Simulation summary

vanadium(II) chloride (Pmma) by r2SCAN+U -> volume per atom 22.6 A^3/atom